Calculated properties

crystal; theory; remark; result
single Ti adatom at a close-packed step on vicinal Pt(100); r2SCAN+rVV10; "this method missed its lab check on barriers; the adatom is metastable, as it's lower once it enters or rearranges the surface; the program warned about an electronic state"; "upper-terrace surface diffusion activation energy, hop mechanism 1.419 eV; step-descent barrier by hopping, from the upper step edge 1.578 eV; excess energy of the hop-down transition state over the terrace-hop transition state 0.503 eV; step-edge exchange barrier for downward transport, referenced to the adatom at the upper edge 0.386 eV; ΔE_ES for the exchange mechanism, E_TS(descent) − E_TS(terrace) -0.688 eV"
a single Co adatom at an A step (with a square microfacet) of Rh(111); PBEsol; the same calculation in r2SCAN+rVV10 missed its lab check on barriers; "upper-terrace surface diffusion activation energy, hop mechanism 0.230 eV; diffusion barrier for hopping along the lower step edge 0.729 eV; step-descent barrier by hopping, from the upper step edge 0.591 eV; excess energy of the hop-down transition state over the terrace-hop transition state 0.467 eV; step-edge exchange barrier for downward transport, referenced to the adatom at the upper edge 0.518 eV; ΔE_ES for the exchange mechanism, E_TS(descent) − E_TS(terrace) 0.395 eV"
one Bi adatom at the triangular-microfaceted B step of the Ti(0001) surface; RPBE; the same calculation in r2SCAN+rVV10 missed its lab check on barriers; "upper-terrace surface diffusion activation energy, hop mechanism 0.022 eV; diffusion barrier for hopping along the lower step edge 0.144 eV; step-descent barrier by hopping, from the upper step edge 0.761 eV; excess energy of the hop-down transition state over the terrace-hop transition state 0.707 eV; step-edge exchange barrier for downward transport, referenced to the adatom at the upper edge 0.092 eV; ΔE_ES for the exchange mechanism, E_TS(descent) − E_TS(terrace) 0.039 eV"
a single Al adatom at an A step (with a square microfacet) of Ni(111); RPBE; the same calculation in r2SCAN+rVV10 missed its lab check on barriers; "upper-terrace surface diffusion activation energy, hop mechanism 0.065 eV; diffusion barrier for hopping along the lower step edge 0.369 eV; step-descent barrier by hopping, from the upper step edge 0.440 eV; excess energy of the hop-down transition state over the terrace-hop transition state 0.425 eV; step-edge exchange barrier for downward transport, referenced to the adatom at the upper edge 0.322 eV; ΔE_ES for the exchange mechanism, E_TS(descent) − E_TS(terrace) 0.308 eV"